the copper cobalt manganese sulfide Cu2CoMnS4 (P-421m, No. 113) was studied in r²SCAN, where its ΔEf equals -0.5 eV per atom.
NiO5PV (C2/c, No. 15) was studied in r2SCAN+U, where its calculated minimum vertical gap between the valence and conduction bands equals 1.36 eV.
Within r²SCAN, delta-O3U is found to have a mass density of 6.69 g/cm3, an E_hull (compound itself excluded from the hull) of 15 meV atom⁻¹ and an energy of cohesion of 6.72 eV per atom. Experimentally, O3U (Pm-3m) has a density of 6.7 g/cm³ (δ, cubic).
Within r2SCAN+rVV10, MgSiPoTe4 (I-4) is found to have a ΔEf of -0.3 eV per atom.
Within HSE06 with spin-orbit coupling, the magnesium zirconium bromide Mg2ZrBr6 (P3m1, No. 156) is found to have a HSE06+SOC band gap of 1.55 eV, a VB-edge spin splitting Δv from HSE06 of 106 meV, a CB-edge spin splitting Δc from HSE06 of 1 meV, a valley splitting energy at the top of the valence band with the HSE06 hybrid functional of 106 meV and a direct–fundamental bandgap difference ΔEg in HSE06 with SOC of 0.21 eV.
Within r²SCAN, the bismuth chloride BiCl3 (P21/c, No. 14) is found to have a ΔEf of -1.1 eV per atom. In the lab, BiCl3 (phase not stated) shows a formation enthalpy of -379.1 kJ/mol (298 K).
Within r²SCAN, BaB2C2 (P4/mbm) is found to have a ΔEf of -0.3 eV per atom.
CoMnN4Si2 (P21, No. 4) was studied in r²SCAN, where its calculated minimum vertical gap between the valence and conduction bands equals 1.60 eV.
intermetallic HfTi2Al (P4/mmm, No. 123) was studied in r²SCAN, where its magnetic moment equals 0.0 μB/atom.
intermetallic Mn2Ir2Al (I4/mmm, No. 139) was studied in r²SCAN, where its mass density equals 12.46 g/cm3, its energy of cohesion equals 5.50 eV per atom and its density of states at the Fermi level equals 0.244 per eV per atom.
K4ZnSb2 (R-3m) was studied in r2SCAN+rVV10, where its magnetic moment equals 0.0 μB/atom.
ilmenite CdO3Ti (R-3, No. 148) was studied in r²SCAN, where its mass density equals 5.85 g/cm3 and its energy of cohesion equals 5.40 eV per atom. When it is measured, the density is 5.8 g/cm³ (ilmenite).